Relaxed structures from a DFT study of these cases:
- a Ga dangling bond (backed by two As and one O) with Si in place of the Ga near the interface of Al2O3 on cation-terminated In0.5Ga0.5As(001)
- a Ga dangling bond (backed by two As and one O) near the interface of Al2O3 on cation-terminated In0.5Ga0.5As(001)

They can include metastable forms and reference structures, such as a clean host or a free molecule. Learned potentials proposed many of the starting structures, and made any amorphous part.

A periodic cell (Al58As48Ga27HIn28O98Si), relaxed in r2SCAN:
261
Lattice="11.849 0 0 0 11.7451 0 0.4268 0.5867 31.418" pbc="T T T"
In 6.431 5.557 0.057
O 7.896 10.6 0.142
Ga 9.074 3.151 0.152
In 11.402 6.695 0.31
In 0.271 11.652 0.283
In 6.15 0.071 0.475
Ga 2.919 9.151 0.872
Ga 8.904 9.224 0.888
As 4.346 4.529 1.438
As 1.681 1.634 1.712
As 7.675 1.8 1.704
As 10.295 4.723 1.66
As 1.6 7.416 1.841
As 7.502 7.422 1.751
As 4.446 10.613 2.009
As 10.465 10.627 2.046
In 0.113 3.197 3.084
In 5.955 3.304 3.097
Ga 3.247 5.987 3.14
Ga 3.003 0.354 3.345
Ga 9.016 0.372 3.299
Ga 8.9 6.066 3.252
In 6.018 8.948 3.31
In 0.158 9.021 3.396
As 1.738 4.621 4.61
As 4.472 1.787 4.695
As 10.36 1.852 4.718
As 7.566 4.619 4.724
As 10.313 7.531 4.715
As 4.348 7.574 4.74
As 7.639 10.529 4.665
As 1.727 10.55 4.8
In 6.029 0.247 6.144
Ga 3.062 3.2 6.148
In 0.141 6.082 6.123
In 11.919 0.303 6.167
Ga 8.967 3.223 6.205
In 6.004 6.135 6.175
Ga 3.065 9.076 6.239
Ga 8.984 9.065 6.154
As 1.701 1.746 7.637
As 7.615 1.719 7.645
As 4.409 4.661 7.64
As 10.365 4.671 7.645
As 1.68 7.586 7.644
As 7.611 7.617 7.635
As 10.337 10.542 7.622
As 4.443 10.551 7.664
Ga 3.061 0.277 9.1
Ga 8.982 0.254 9.102
In 6.019 3.204 9.105
In 11.947 3.194 9.123
Ga 3.056 6.127 9.094
Ga 9 6.155 9.081
In 6.022 9.073 9.13
In 11.923 9.067 9.094
As 1.67 10.552 10.548
As 4.42 1.743 10.577
As 10.352 1.711 10.585
As 1.679 4.702 10.575
As 7.634 4.697 10.553
As 4.427 7.568 10.576
As 10.351 7.59 10.587
As 7.629 10.537 10.587
In 6.061 0.308 12.035
Ga 3.047 3.233 12.001
Ga 9.001 3.232 12.009
Ga 3.016 9.043 11.967
Ga 8.974 9.044 12.036
In 11.947 0.25 12.077
In 6.059 6.144 12.075
In 11.952 6.146 12.093
As 4.405 10.508 13.359
As 1.668 1.823 13.484
As 7.643 1.821 13.496
As 4.426 4.66 13.494
As 10.324 10.488 13.507
As 10.369 4.644 13.552
As 7.663 7.591 13.582
As 1.679 7.654 13.556
Ga 3.085 0.278 14.744
Ga 9.005 0.302 14.89
Ga 3.068 6.132 14.931
In 5.998 9.145 14.897
In 5.982 3.202 15.012
In 11.946 3.221 15.105
Ga 9.029 6.071 15.065
In 11.82 9 15.071
As 1.622 10.713 16.209
As 4.508 1.478 16.331
As 7.473 10.776 16.305
As 4.509 7.573 16.384
As 10.383 1.588 16.5
As 7.657 4.551 16.532
As 1.782 4.722 16.484
As 10.389 7.446 16.685
Ga 2.914 9.068 17.407
Ga 8.774 9.13 17.496
Ga 3.085 2.926 17.619
In 6.435 6.461 17.789
In 0.445 0.497 18.019
Ga 8.897 2.836 18
O 1.542 8.017 18.154
In 6.102 0.411 18.272
In 0.504 6.204 18.293
O 7.395 8.181 18.389
O 1.639 2.14 18.583
O 7.873 1.509 18.924
O 4.354 3.352 18.937
H 9.665 3.717 19.021
O 2.832 10.04 19.089
O 8.771 10.184 19.124
O 3.397 6.046 19.508
O 4.355 0.721 19.597
Al 1.376 9.002 19.588
O 5.747 10.268 19.673
O 0.757 4.648 19.761
Al 4.606 4.861 19.776
O 6.097 5.852 19.788
Al 7.243 9.319 19.754
O 11.526 9.358 19.835
O 11.691 11.783 19.958
Al 1.181 2.978 20.065
Al 10.22 10.664 20.123
Al 4.064 10.807 20.139
O 11.826 6.986 20.476
Al 4.404 2.269 20.564
Al 8.051 1.494 20.741
O 11.5 2.524 20.82
O 6.309 2.222 20.893
Al 3.135 6.839 20.991
O 2.295 8.343 20.953
O 9.614 0.514 21.119
O 2.63 2.952 21.085
Al 0.501 5.538 21.244
O 7.234 8.234 21.192
Al 11.041 8.366 21.338
O 4.79 4.046 21.365
Al 6.237 6.737 21.353
O 9.63 9.574 21.422
O 8.604 3.117 21.497
Al 11.46 0.866 21.629
O 3.225 10.642 21.799
Al 10.332 3.308 21.939
Al 6.745 3.71 21.897
O 7.382 11.943 21.913
O 2.166 5.686 21.992
O 4.59 6.958 21.983
O 4.339 1.227 22.164
O 11.004 4.929 22.23
O 6.971 5.458 22.348
O 1.281 0.943 22.389
Al 3.109 4.1 22.428
O 9.931 7.413 22.469
Al 8.529 8.576 22.492
O 0.37 9.076 22.529
Al 2.189 9.272 22.472
Al 6.022 1.113 22.591
Al 9.013 11.507 22.803
Al 2.91 12.134 22.805
O 10.896 11.472 23.048
O 11.045 2.339 23.251
O 6.557 2.72 23.35
Al 10.326 6.05 23.483
O 1.643 3.767 23.607
O 2.915 8.121 23.637
O 4.195 4.775 23.687
O 8.581 9.981 23.673
Al 1.079 2.081 23.793
Al 3.843 6.582 23.788
O 7.634 7.701 23.824
Al 11.84 10.246 23.825
O 8.859 1.179 23.956
Al 7.335 5.997 24.028
O 1.823 10.352 24.077
O 9.002 5.183 24.233
O 2.831 1.31 24.347
O 6.19 0.478 24.36
O 11.796 6.381 24.439
Al 7.35 1.796 24.599
Al 1.224 5.125 24.729
O 5.304 6.815 24.742
Al 10.347 1.68 24.883
Al 2.438 9.001 25.102
Al 8.203 8.95 25.095
Al 5.079 4.698 25.232
O 6.845 4.809 25.241
O 12.127 1.486 25.25
O 2.672 5.953 25.26
O 11.057 9.579 25.252
O 6.38 9.547 25.384
O 9.501 7.576 25.541
Al 8.565 4.148 25.706
Al 11.439 7.793 25.7
O 10.258 3.349 25.778
Al 6.097 11.229 25.827
Al 3.744 1.48 25.856
O 4.679 3.047 25.938
Al 5.421 8.165 25.9
O 7.845 2.531 26.073
O 1.28 8.331 26.219
O 3.759 8.774 26.225
O 9.796 0.519 26.279
O 1.062 4.322 26.313
O 4.596 11.807 26.521
O 8.619 9.709 26.695
Al 10.311 10.519 26.717
Al 0.776 1.076 26.853
O 4.584 5.378 26.908
Al 2.666 5.127 27.015
O 11.171 6.61 27.05
Al 9.406 6.663 27.047
O 2.438 1.497 27.107
Al 11.431 3.693 27.065
O 6.599 7.488 27.089
O 12.114 11.213 27.098
O 6.975 12.04 27.18
Al 8.478 1.264 27.345
O 8.781 5.037 27.254
Al 2.626 8.113 27.609
Al 4.931 3.668 27.708
O 11.65 2.13 27.952
O 1.942 6.457 27.996
Al 7.644 8.845 28.031
Al 5.64 6.339 28.142
O 3.171 3.806 28.168
O 10.837 9.486 28.239
Al 5.463 12.07 28.348
O 4.986 2.082 28.429
O 4.189 7.569 28.411
O 6.059 9.734 28.437
O 8.882 2.64 28.52
O 6.332 4.61 28.456
Al 12.122 6.244 28.454
O 8.889 7.475 28.454
Al 3.178 1.939 28.695
Al 8.075 4.205 28.725
O 11.678 4.545 28.653
O 1.975 9.549 28.699
Al 12.229 10.447 28.653
O 9.245 12.011 28.799
O 3.738 11.913 29.139
Al 10.508 1.424 29.218
Al 5.211 8.574 29.439
Al 9.997 8.486 29.466
O 8.428 9.491 29.53
O 11.454 7.214 29.697
O 11.787 11.833 29.749
O 6.207 7.12 29.754
Al 3.034 10.496 29.784
Al 8.088 11.149 29.806
O 6.547 12.035 29.835
Al 0.48 3.461 29.897
O 1.9 2.295 29.959
O 8.341 4.718 30.438
O 10.843 2.649 30.564
O 4.194 9.399 30.586
Si 2.818 3.534 31.049
O 1.443 4.489 30.97
O 10.453 8.858 31.183
O 2.129 10.762 31.266

A periodic cell (Al58As48Ga27HIn28O98Si), relaxed in r2SCAN:
261
Lattice="11.849 0 0 0 11.7451 0 0.4268 0.5867 31.418" pbc="T T T"
In 0.405 0.254 0.024
Ga 9.144 3.003 0.069
O 7.963 10.64 0.146
In 11.327 6.728 0.316
In 6.197 0.062 0.488
Ga 9.013 9.324 0.921
Si 2.365 3.889 1.011
Ga 2.916 9.241 0.952
As 4.631 4.705 1.36
As 10.281 4.678 1.625
As 7.671 1.814 1.716
As 1.693 1.731 1.819
As 7.559 7.507 1.763
As 1.461 7.562 1.825
As 10.613 10.825 1.927
As 4.481 10.656 2.055
Ga 2.621 5.63 2.747
In 6.003 3.295 3.11
Ga 9.005 0.338 3.243
In 11.841 3.2 3.235
Ga 8.923 6.077 3.226
Ga 3.057 0.401 3.412
In 5.953 8.889 3.385
In 0.087 9.173 3.417
As 4.175 7.455 4.601
As 7.627 10.514 4.642
As 4.488 1.861 4.738
As 7.549 4.689 4.726
As 10.301 7.586 4.704
As 10.259 1.798 4.771
As 1.623 4.61 4.753
As 1.744 10.601 4.824
In 6.048 0.26 6.137
In 5.916 6.224 6.113
In 11.911 0.323 6.2
Ga 3.057 3.234 6.217
Ga 8.919 3.258 6.216
In 0.089 6.179 6.19
Ga 3.13 9.047 6.171
Ga 8.952 9.076 6.164
As 7.571 7.624 7.625
As 10.32 10.549 7.63
As 4.436 10.567 7.638
As 7.595 1.742 7.662
As 1.686 1.766 7.667
As 4.417 4.708 7.656
As 10.326 4.702 7.654
As 1.691 7.65 7.653
Ga 3.054 0.277 9.098
Ga 8.975 0.273 9.106
In 6.002 3.227 9.118
In 11.923 3.23 9.128
Ga 3.041 6.16 9.096
Ga 8.956 6.173 9.087
In 6.008 9.1 9.12
In 11.914 9.093 9.108
As 10.341 1.733 10.588
As 4.404 1.754 10.576
As 1.667 4.729 10.575
As 7.614 4.711 10.571
As 4.418 7.596 10.578
As 10.331 7.603 10.581
As 1.662 10.571 10.562
As 7.618 10.555 10.585
In 6.051 0.323 12.031
Ga 3.03 3.248 11.996
Ga 8.989 3.247 12.016
Ga 3.005 9.057 11.973
Ga 8.962 9.059 12.032
In 11.936 0.272 12.081
In 6.039 6.166 12.08
In 11.934 6.165 12.09
As 4.398 10.522 13.359
As 1.658 1.84 13.487
As 7.632 1.83 13.498
As 4.412 4.672 13.492
As 10.314 10.5 13.505
As 10.361 4.657 13.554
As 7.655 7.605 13.582
As 1.667 7.664 13.557
Ga 3.078 0.291 14.739
Ga 8.995 0.311 14.889
Ga 3.055 6.14 14.932
In 5.988 9.155 14.894
In 5.971 3.213 15.007
In 11.937 3.236 15.107
Ga 9.019 6.083 15.063
In 11.808 9.008 15.067
As 1.618 10.717 16.198
As 4.503 1.486 16.328
As 7.468 10.778 16.304
As 4.503 7.578 16.381
As 10.376 1.598 16.496
As 7.649 4.557 16.526
As 1.776 4.729 16.49
As 10.384 7.45 16.684
Ga 2.909 9.073 17.401
Ga 8.765 9.126 17.492
Ga 3.083 2.93 17.619
In 6.425 6.46 17.786
In 0.444 0.502 17.999
Ga 8.89 2.845 17.993
O 1.54 8.019 18.149
In 6.1 0.412 18.264
In 0.5 6.206 18.3
O 7.389 8.177 18.391
O 1.64 2.137 18.58
O 7.869 1.515 18.915
O 4.356 3.351 18.937
H 9.658 3.723 19.019
O 2.827 10.047 19.082
O 8.765 10.178 19.119
O 3.393 6.04 19.508
O 4.36 0.719 19.595
Al 1.375 9.006 19.581
O 5.743 10.261 19.674
O 0.753 4.637 19.763
Al 4.604 4.859 19.778
O 6.099 5.844 19.788
Al 7.238 9.314 19.754
O 11.52 9.343 19.827
O 11.703 11.764 19.936
Al 1.183 2.97 20.063
Al 10.22 10.65 20.11
Al 4.063 10.804 20.134
O 11.825 6.973 20.47
Al 4.404 2.268 20.558
Al 8.057 1.493 20.728
O 11.505 2.507 20.825
O 6.31 2.227 20.89
O 2.3 8.342 20.941
Al 3.129 6.833 20.991
O 9.621 0.506 21.093
O 2.635 2.947 21.077
Al 0.497 5.527 21.245
O 7.228 8.228 21.196
Al 11.039 8.352 21.331
O 4.785 4.049 21.372
Al 6.238 6.728 21.352
O 9.626 9.565 21.414
O 8.608 3.112 21.495
Al 11.478 0.836 21.596
O 3.226 10.641 21.796
Al 10.337 3.293 21.943
Al 6.753 3.714 21.896
O 7.39 11.947 21.899
O 2.164 5.679 21.996
O 4.588 6.932 21.981
O 4.34 1.23 22.162
O 10.995 4.922 22.228
O 1.289 0.944 22.377
Al 3.12 4.09 22.425
O 6.963 5.458 22.361
O 9.927 7.402 22.463
Al 8.53 8.568 22.49
O 0.373 9.053 22.515
Al 2.192 9.268 22.463
Al 6.027 1.117 22.572
Al 9.032 11.497 22.781
Al 2.914 12.132 22.801
O 10.915 11.452 23.005
O 11.056 2.368 23.277
O 6.555 2.722 23.346
Al 10.297 6.033 23.48
O 1.652 3.756 23.586
O 2.934 8.119 23.619
O 4.195 4.744 23.722
O 8.583 9.98 23.663
Al 1.068 2.077 23.777
Al 3.864 6.572 23.783
O 7.658 7.692 23.836
Al 11.83 10.221 23.81
O 8.902 1.18 23.916
Al 7.276 6.001 24.06
O 1.809 10.33 24.071
O 8.972 5.183 24.249
O 6.22 0.482 24.336
O 2.837 1.29 24.354
O 11.77 6.363 24.439
Al 7.398 1.787 24.551
Al 1.216 5.123 24.682
O 5.337 6.834 24.711
Al 10.358 1.711 24.905
Al 8.211 8.944 25.088
Al 2.413 8.969 25.085
O 12.142 1.468 25.235
O 2.647 6.003 25.209
O 11.025 9.544 25.22
Al 5.074 4.593 25.262
O 6.82 4.776 25.26
O 6.379 9.551 25.365
O 9.501 7.561 25.587
Al 8.583 4.142 25.722
Al 11.411 7.752 25.715
O 10.306 3.394 25.835
Al 6.124 11.238 25.79
Al 3.724 1.421 25.875
Al 5.413 8.177 25.871
O 7.89 2.508 26.023
O 4.594 3.011 26.041
O 9.796 0.5 26.239
O 1.249 8.319 26.211
O 3.739 8.753 26.215
O 1.127 4.315 26.271
O 4.617 11.768 26.5
O 8.598 9.71 26.684
Al 10.299 10.505 26.68
Al 0.748 1.025 26.837
Al 2.651 5.23 26.933
O 4.538 5.352 26.893
O 12.127 11.143 27.031
O 2.432 1.408 27.146
Al 11.54 3.683 27.121
O 11.148 6.486 27.067
Al 9.381 6.636 27.08
O 6.56 7.508 27.088
O 6.999 12.02 27.168
Al 8.506 1.261 27.343
O 8.69 5.045 27.271
Al 2.624 8.126 27.602
Al 4.801 3.618 27.814
O 11.604 2.073 27.87
O 1.927 6.507 27.969
Al 7.615 8.866 28.023
Al 5.608 6.34 28.136
O 10.823 9.439 28.19
O 3.045 3.999 28.298
O 4.181 7.57 28.427
O 6.004 9.781 28.446
Al 5.547 11.872 28.359
O 4.863 1.997 28.511
O 8.757 2.634 28.499
O 6.226 4.582 28.508
Al 12.128 6.225 28.48
O 8.851 7.482 28.463
Al 12.221 10.39 28.594
Al 7.995 4.177 28.716
O 12.109 4.467 28.737
O 1.933 9.468 28.726
Al 3.192 1.468 28.766
O 9.324 12.021 28.767
O 3.836 11.601 29.098
Al 10.625 1.396 29.241
Al 9.966 8.497 29.449
Al 1.76 3.794 29.533
Al 5.205 8.569 29.467
O 8.41 9.528 29.499
O 6.245 7.143 29.719
O 11.388 7.174 29.696
O 11.867 11.773 29.664
Al 8.183 11.2 29.815
O 6.61 12.034 29.839
O 2.016 2.089 29.902
Al 2.989 10.328 29.857
O 8.427 4.7 30.385
O 10.728 2.356 30.722
O 4.157 9.276 30.674
O 2.095 4.716 30.987
O 10.431 8.891 31.15
O 2.172 10.869 31.297
In 7.149 6.215 31.362

A periodic cell (Al58As48Ga27HIn28O98Si, charge +1, net moment 1 μB), relaxed in r2SCAN:
261
Lattice="11.849 0 0 0 11.7451 0 0.4268 0.5867 31.418" pbc="T T T"
In 0.43 0.226 0.036
Ga 9.093 2.99 0.044
O 7.945 10.642 0.148
In 11.352 6.716 0.312
In 6.176 0.089 0.457
Si 2.97 3.25 0.491
Ga 2.916 9.207 0.946
Ga 9.013 9.327 0.887
As 10.264 4.681 1.582
As 4.486 4.764 1.578
As 7.648 1.82 1.714
As 1.725 1.723 1.845
As 1.538 7.483 1.849
As 7.574 7.475 1.751
As 10.616 10.814 1.915
As 4.477 10.652 2.019
In 0.045 3.291 3.144
Ga 9.045 0.376 3.238
In 5.991 3.255 3.168
Ga 3.067 6.098 3.233
Ga 8.947 6.064 3.228
In 6.037 8.973 3.306
Ga 3.077 0.365 3.42
In 0.109 9.133 3.368
As 7.677 10.544 4.64
As 10.345 1.85 4.717
As 1.704 4.64 4.676
As 7.581 4.662 4.716
As 4.363 7.597 4.733
As 10.321 7.575 4.688
As 4.49 1.814 4.767
As 1.729 10.58 4.802
In 6.079 0.245 6.162
In 11.923 0.331 6.184
Ga 3.064 3.226 6.205
Ga 8.968 3.242 6.203
In 0.116 6.15 6.156
In 6.011 6.154 6.191
Ga 3.067 9.102 6.241
Ga 8.986 9.077 6.154
As 10.356 4.696 7.64
As 7.611 7.643 7.637
As 10.34 10.555 7.616
As 7.631 1.743 7.652
As 1.695 1.767 7.657
As 4.418 4.689 7.656
As 1.687 7.623 7.653
As 4.456 10.566 7.656
Ga 3.066 0.287 9.106
Ga 8.994 0.269 9.11
In 6.024 3.216 9.12
In 11.936 3.222 9.135
Ga 3.057 6.155 9.108
Ga 8.992 6.172 9.089
In 6.02 9.089 9.144
In 11.921 9.094 9.11
As 10.354 1.726 10.589
As 4.421 1.753 10.576
As 1.678 4.724 10.573
As 7.633 4.712 10.558
As 4.428 7.585 10.584
As 10.35 7.602 10.584
As 1.674 10.57 10.552
As 7.633 10.555 10.583
In 6.063 0.317 12.04
Ga 3.043 3.246 12.001
Ga 8.998 3.244 12.017
Ga 3.012 9.055 11.975
Ga 8.972 9.055 12.037
In 11.947 0.265 12.086
In 6.056 6.154 12.086
In 11.948 6.16 12.099
As 4.406 10.517 13.355
As 1.667 1.838 13.482
As 7.639 1.831 13.496
As 4.422 4.666 13.492
As 10.367 4.653 13.55
As 10.323 10.495 13.502
As 7.662 7.602 13.58
As 1.675 7.664 13.556
Ga 3.085 0.287 14.738
Ga 8.999 0.306 14.887
Ga 3.062 6.137 14.932
In 5.991 9.149 14.898
In 5.976 3.206 15.015
In 11.94 3.23 15.108
Ga 9.025 6.079 15.064
In 11.811 9.002 15.074
As 1.623 10.713 16.192
As 4.503 1.48 16.328
As 7.468 10.778 16.299
As 4.505 7.572 16.381
As 10.377 1.591 16.491
As 7.656 4.553 16.524
As 1.778 4.726 16.484
As 10.384 7.446 16.683
Ga 2.908 9.067 17.401
Ga 8.76 9.122 17.489
Ga 3.078 2.925 17.617
In 6.427 6.452 17.787
In 0.445 0.493 17.994
Ga 8.891 2.835 17.994
O 1.531 8.019 18.141
In 6.095 0.405 18.268
In 0.503 6.201 18.3
O 7.383 8.173 18.385
O 1.631 2.134 18.574
O 7.863 1.511 18.912
O 4.349 3.348 18.932
H 9.661 3.713 19.017
O 2.818 10.043 19.077
O 8.755 10.176 19.113
O 3.377 6.036 19.503
O 4.35 0.716 19.59
Al 1.364 9.003 19.576
O 5.736 10.261 19.665
O 0.739 4.63 19.758
Al 4.591 4.857 19.774
O 6.086 5.841 19.785
Al 7.23 9.31 19.751
O 11.507 9.338 19.821
O 11.692 11.759 19.927
Al 1.171 2.964 20.06
Al 10.208 10.646 20.104
Al 4.053 10.802 20.13
O 11.814 6.968 20.462
Al 4.394 2.266 20.553
Al 8.048 1.491 20.727
O 11.496 2.502 20.828
O 6.3 2.224 20.887
O 2.288 8.339 20.936
Al 3.114 6.829 20.986
O 9.612 0.501 21.088
O 2.625 2.943 21.071
Al 0.483 5.522 21.239
O 7.215 8.226 21.193
Al 6.226 6.725 21.349
Al 11.025 8.347 21.324
O 4.774 4.046 21.368
O 9.614 9.562 21.41
O 8.597 3.109 21.493
Al 11.467 0.827 21.585
O 3.212 10.639 21.79
Al 10.325 3.289 21.943
Al 6.742 3.712 21.892
O 7.381 11.946 21.9
O 2.149 5.674 21.992
O 4.574 6.927 21.976
O 4.329 1.229 22.157
O 10.982 4.919 22.225
O 1.274 0.942 22.373
Al 3.106 4.086 22.418
O 6.952 5.457 22.361
O 9.913 7.399 22.458
Al 8.517 8.566 22.487
O 0.359 9.048 22.51
Al 2.178 9.265 22.458
Al 6.015 1.116 22.567
Al 9.023 11.495 22.778
Al 2.901 12.133 22.791
O 10.905 11.452 23.002
O 11.04 2.377 23.287
O 6.542 2.722 23.343
Al 10.28 6.027 23.473
O 1.64 3.752 23.583
O 2.921 8.115 23.613
O 4.182 4.741 23.717
O 8.575 9.979 23.663
Al 1.047 2.076 23.771
Al 3.854 6.57 23.775
O 7.65 7.692 23.838
Al 11.815 10.215 23.804
O 8.89 1.174 23.92
Al 7.261 6.001 24.059
O 1.792 10.322 24.07
O 6.205 0.482 24.337
O 2.823 1.278 24.349
O 8.958 5.184 24.259
O 11.748 6.362 24.439
Al 7.386 1.786 24.547
Al 1.195 5.121 24.67
O 5.328 6.836 24.704
Al 10.341 1.714 24.908
Al 8.204 8.944 25.087
Al 2.397 8.96 25.078
O 12.126 1.475 25.236
Al 5.062 4.576 25.248
O 2.625 6 25.197
O 11.012 9.543 25.22
O 6.804 4.776 25.262
O 6.375 9.547 25.372
O 9.484 7.563 25.6
Al 8.56 4.144 25.731
Al 11.391 7.748 25.713
Al 6.122 11.236 25.788
Al 3.717 1.405 25.863
O 10.281 3.393 25.855
Al 5.404 8.174 25.866
O 7.873 2.506 26.021
O 4.586 2.996 26.029
O 1.235 8.312 26.212
O 3.726 8.748 26.209
O 9.784 0.507 26.252
O 1.101 4.318 26.266
O 4.615 11.761 26.508
O 8.59 9.712 26.689
Al 10.288 10.508 26.674
Al 0.736 1.024 26.831
Al 2.633 5.222 26.909
O 4.514 5.342 26.875
O 12.112 11.144 27.035
O 2.423 1.389 27.136
Al 11.524 3.68 27.122
O 11.127 6.476 27.071
Al 9.36 6.632 27.086
O 6.541 7.504 27.101
O 6.995 12.013 27.172
O 8.654 5.048 27.287
Al 8.488 1.276 27.351
Al 2.609 8.119 27.588
Al 4.777 3.605 27.794
O 11.601 2.072 27.883
O 1.922 6.495 27.962
Al 7.614 8.869 28.024
Al 5.571 6.331 28.122
O 10.817 9.432 28.189
O 3.019 3.97 28.259
Al 5.537 11.878 28.346
O 4.163 7.567 28.42
O 4.849 1.988 28.502
O 8.669 2.644 28.521
O 6.172 4.585 28.516
Al 12.123 6.222 28.469
O 8.841 7.479 28.477
O 6.01 9.771 28.46
Al 12.217 10.379 28.588
Al 7.932 4.19 28.726
O 1.925 9.458 28.725
Al 3.183 1.449 28.751
O 12.102 4.467 28.754
O 9.322 12.037 28.779
O 3.83 11.59 29.104
Al 10.65 1.368 29.256
Al 9.969 8.492 29.448
Al 1.753 3.773 29.502
Al 5.191 8.561 29.456
O 8.418 9.529 29.51
O 6.196 7.115 29.738
O 11.405 7.172 29.698
O 11.871 11.753 29.68
Al 8.175 11.204 29.809
O 6.6 12.034 29.831
O 1.995 2.06 29.886
Al 2.983 10.314 29.854
O 8.311 4.704 30.432
O 10.698 2.361 30.718
O 4.15 9.26 30.672
O 2.289 4.587 30.983
O 10.456 8.882 31.154
O 2.168 10.837 31.306
In 7.057 6.232 31.391
